formula; case; functional; remark; initial-state O 1s binding-energy shift (relative to its element's mean in the defect-free film) [eV]; initial-state O 1s binding-energy shift (relative to the same atom without the defect) [eV]
amorphous InGaZnO4 of low density (5.53 g/cm³); "O atom (bonded to 1 Ga and 3 Zn; 3.10 Å from the defect) at an O vacancy (charge +2; the missing O was bonded to 1 In, 1 Ga and 1 Zn; nearest metals Zn at 2.4 Å, In at 2.5 Å, Ga at 2.7 Å, Zn at 3.0 Å and In at 3.2 Å)"; r²SCAN; "not checked against measurements; a learned potential made the glass; without the cell's charged background, about 0.2 eV higher per unit of positive charge; with the core hole its sign may differ"; 0.84; 0.27